DD-r2SCANH with spin-orbit coupling gives Sn3In4O12 (R3, rhombohedral) a DD-r²SCANH direct–fundamental gap difference Eg,dir − Eg of 0.08 eV.
DD-r2SCANH with spin-orbit coupling predicts that PdS2O7 (Cmcm, orthorhombic) has a DD-r²SCANH direct–fundamental gap difference Eg,dir − Eg of 0.00 eV.
DD-r2SCANH with spin-orbit coupling predicts that ZrSrO3 (Imma, orthorhombic) has a DD-r²SCANH direct–fundamental gap difference Eg,dir − Eg of 0.14 eV.
DD-r2SCANH predicts that AlPO4 (Pnma, orthorhombic) has a DD-r²SCANH direct–fundamental gap difference Eg,dir − Eg of 0.08 eV.
DD-r2SCANH with spin-orbit coupling gives Be2As2O7 (P-1) a DD-r²SCANH direct–fundamental gap difference Eg,dir − Eg of 0.21 eV.
DD-r2SCANH with spin-orbit coupling gives PdNaCsTe2 (Cmc21, orthorhombic) a DD-r²SCANH direct–fundamental gap difference Eg,dir − Eg of 0.50 eV.
DD-r2SCANH with spin-orbit coupling predicts that BeGeO3 (R-3c, rhombohedral) has a DD-r²SCANH direct–fundamental gap difference Eg,dir − Eg of 0.00 eV.
DD-r2SCANH with spin-orbit coupling predicts that PbRbI3 (Pnma, orthorhombic) has a DD-r²SCANH direct–fundamental gap difference Eg,dir − Eg of 0.00 eV.